Simulation summary

When a bilayer with PtSeTe on top of WTeS is calculated with r2SCAN+rVV10, the binding energy is 16.3 meV/Å², the spacing is 3.52 Å and the interface dipole is -0.157 eV.
We ran r2SCAN+rVV10 on WSe2 on Mo0.5W0.5Te2 and found that its binding energy is 17.4 meV/Å², its spacing is 3.73 Å and its interface dipole is 0.0479 eV.
When MoSi2N4 on BiTeBr is calculated with r2SCAN+rVV10, the binding energy is 13.8 meV/Å², the spacing is 3.34 Å and the interface dipole is -0.0633 eV.
When a bilayer with HfS₂ on top of Cu₂WS₄ is calculated with r2SCAN+rVV10, the binding energy is 12.4 meV/Å², the spacing is 3.25 Å and the interface dipole is 0.0455 eV.
When a bilayer with MoSe₂ on top of WSSe is calculated with r2SCAN+rVV10, the binding energy is 17.6 meV/Å², the spacing is 3.54 Å and the interface dipole is 0.0300 eV.
When a bilayer with SrFI on top of MgPSe₃ is calculated with r2SCAN+rVV10, the binding energy is 9.84 meV/Å², the spacing is 3.72 Å and the interface dipole is -0.0233 eV.
We ran r2SCAN+rVV10 on PbO on InSe and found that its binding energy is 10.7 meV/Å², its spacing is 3.66 Å and its interface dipole is -0.201 eV.
We ran r2SCAN+rVV10 on a bilayer with WS₂ on top of ZrNCl and found that its binding energy is 15.0 meV/Å², its spacing is 3.38 Å and its interface dipole is 0.0803 eV.